crystal & space group & case & measured & functional & remark & ionization energy [eV] \\
\hline
SrH$_{2}$ & - & film, in (001) orientation,, roughly 14 angstroms thick & - & DFT-PBEsol & - & 4.2 \\
GeSiN$_{2}$O & Cm & (010) facet, 7.5 Å thin film & - & DFT-PBEsol & - & 6.5 \\
Ga$_{2}$TeSe & P6$_{3}$mc & isolated sheet, 1-layer & - & r²SCAN+D3(BJ) & doubtful & 5.3 \\
Mg$_{3}$H$_{2}$Cl$_{4}$ & - & film, in (100) orientation,, thickness ≈ 7 Å, indices referred to the ordered cell & - & HSE06@PBE & - & 8.3 \\
SnGeO$_{4}$ & I4$_{1}$/a & (001) facet, 5.4 Å thin film & - & DFT-PBEsol & - & 7.8 \\
SiGe & Pnma & (100) facet, 19.6 Å layer with hydrogen surface passivation & - & hybrid DFT (HSE06) & - & 4.7 \\
HfZrO4 & Pmmn & (100) surface, 5.4 Å film & - & HSE06@PBE & - & 6.1 \\
AuI & P4$_{2}$/ncm & isolated sheet, 3 ML & - & r²SCAN+rVV10 & - & 5.1 \\
CuInSeS & Cc & (010) surface, 11.9 Å film & - & DFT (r2SCAN) & - & 5.1 \\
Si5C2Ge3 & I-4m2 & (100) surface, 3.6 Å film & - & DFT (LDA) & - & 4.7 \\
Ga2Al3As5 & Imm2 & (100) surface, 8.1 Å film & - & DFT-PBE & - & 5.2 \\
BiAs & R3m & (11$\bar{2}$0) facet, 8.4 Å thin film & - & DFT-PBEsol & - & 4.5 \\
AlSb & - & (110) facet, 8.7 Å thin film & ionisation energy 5.22 eV (single crystal, (110) face, 2e+17 carriers per cm³, 300 K, p-type, photoemission threshold) & DFT-PBE & - & 4.9 \\
HfNbO4 & Pmmn & (010) surface, 7.2 Å film & - & optB86b-vdW & - & 3.6 \\
LaCuOSe & P4/nmm & (100) facet, 8.0 Å thin film & - & DFT-PBEsol & - & 3.7 \\
HfSnO4 & P21/m & (010) surface, 6.9 Å film & - & RPBE & - & 6.5 \\
CsCuO & Cmcm & (100) facet, 5.9 Å thin film & - & DFT-PBEsol & - & 2.0 \\
InGa$_{2}$As$_{3}$ & Imm2 & (010) facet, 12.5 Å thin film & - & DFT-PBEsol & - & 4.8 \\
CdHgSe$_{2}$ & P3m1 & (11$\bar{2}$0) facet, 4.3 Å thin film & - & DFT-PBEsol & - & 5.6 \\
CuPt-ordered Ga2PAs & R3m & (11-20) surface, 4.0 Å film & - & DFT (r2SCAN) & - & 5.7 \\
zinc-blende CdO & - & (110) facet, 14.2 Å thin film & - & DFT-PBE & - & 5.7 \\
HfSSe & P3m1 & sheet, 2 layers & - & DFT (LDA) & doubtful & 5.9 \\
InN & - & film, in (110) orientation,, thickness ≈ 11 Å, Al substituted for the outermost In & - & DFT-PBEsol & - & 5.3 \\
Bi$_{2}$S$_{3}$ & R$\bar{3}$m & isolated sheet, 1-layer & - & HSE06@PBE & - & 6.8 \\
galena (PbS) & Fm-3m & (001) surface, 8.9 Å film & PbS (Fm-3m): ionisation energy 5 eV (photoemission threshold) & DFT-PBE & - & 4.3 \\
HfO2 & P42/nmc & (100) surface, 3.5 Å film & - & DFT (r2SCAN) & - & 6.4 \\
SnGe$_{2}$C$_{3}$ & Imm2 & (010) facet, 20.0 Å layer with hydrogen surface passivation & - & DFT (r2SCAN) & - & 4.3 \\
GeSe$_{2}$ & Fdd2 & (010) facet, 16.1 Å thin film & - & DFT-PBE & - & 5.7 \\
LiAgCl$_{2}$ & R3m & (11$\bar{2}$0) facet, 6.0 Å thin film & - & vdW-DF-cx & - & 6.6 \\
MgBr$_{2}$ & - & isolated sheet & - & rSCAN & - & 7.2 \\
zinc-blende GaN & F-43m & (110) surface, 6.4 Å film & GaN (P63mc): ionisation energy 7.5 eV (p-type; sum of electron affinity and band gap) & HSE06@PBE & - & 6.6 \\
3C-SiC & F$\bar{4}$3m & (110) facet, 6.1 Å layer with hydrogen surface passivation & - & DFT (LDA) & - & 5.3 \\